r2SCAN+rVV10 gives the reaction Cl* + RuO4 → RuO4Cl* (bound by one of its O in the place of that Cl) on m-HfO<sub>2</sub>(-111) with surface chlorine in both bridging (6.9 nm⁻²) and terminal (2.3 nm⁻²) positions (surface cell area 1.31 nm²) (remark: includes the strain of a crowded layer) a Bader charge on the reacting Hf atom in the transition state of 2.71 e, a Bader charge on the reacting Cl atom in the transition state of -0.49 e, a Bader charge on the reacting Ru atom in the transition state of 2.36 e and a Bader charge on the reacting O atom in the transition state of -0.96 e.